DFT results

r2SCAN+rVV10 run on CsLiMnTe2 (I-4m2) finished: effective mass of electrons = 1.50 m₀
r2SCAN run on RbRu2(P2O7)2 (P-1) finished: effective mass of electrons = 8.70 m₀
r2SCAN+rVV10 run on Cs2ThTe3 (C2/m) finished: effective mass of electrons = 1.20 m₀
r2SCAN+rVV10 run on Na2TlHoI6 (R3) finished: effective mass of electrons = 1.20 m₀
r2SCAN+U run on Ba2PmUO6 (Fm-3m) finished: effective mass of electrons = 3.00 m₀
r2SCAN+U+rVV10 run on Pb3VBr2Cl6 (C2/m) finished: effective mass of electrons = 1.10 m₀
r2SCAN+rVV10 run on C9H17B10NO (P-1) finished: effective mass of electrons = 8.80 m₀
r2SCAN run on Na2ZnSe2 (Ibam) finished: effective mass of electrons = 0.22 m₀
r2SCAN+rVV10 run on Cs2TcBr6 (Fm-3m) finished: effective mass of electrons = 2.40 m₀
r2SCAN run on Pb13O10Br6 (C2/c) finished: effective mass of electrons = 0.50 m₀
r2SCAN+rVV10 run on K3PaTe4 (Cmmm) finished: effective mass of electrons = 9.00 m₀
r2SCAN+rVV10 run on KPb2NpCl8 (P2/m) finished: effective mass of electrons = 9.20 m₀
r2SCAN+rVV10 run on Bi(AsF6)F2 (P2_1/m) finished: effective mass of electrons = 1.00 m₀
r2SCAN+rVV10 run on LiAgCuBr4 (Imma) finished: effective mass of electrons = 0.77 m₀
r2SCAN+rVV10 run on CsAgSeBr6 (P312) finished: effective mass of electrons = 6.70 m₀
r2SCAN run on Ag2MgO4 (I4_1/a) finished: effective mass of electrons = 2.00 m₀
r2SCAN+rVV10 run on C12H14N2O2S2 (P-1) finished: effective mass of electrons = 13.00 m₀
r2SCAN+rVV10 run on K6GaAs3 (P2_1/m) finished: effective mass of electrons = 0.23 m₀
r2SCAN run on NaNd(SO4)2 (P-1) finished: effective mass of electrons = 2.40 m₀
r2SCAN run on Y2Cu2O2TeSe (P4mm) finished: effective mass of electrons = 0.37 m₀
r2SCAN run on ErTmF6 (Fm-3m) finished: effective mass of electrons = 0.64 m₀
r2SCAN+rVV10 run on Rb3I2Br (P-3m1) finished: effective mass of electrons = 0.36 m₀
r2SCAN run on K2LiBe2F7 (P-421m) finished: effective mass of electrons = 0.65 m₀
r2SCAN+rVV10 run on Rb4Cl3F (Cmmm) finished: effective mass of electrons = 0.45 m₀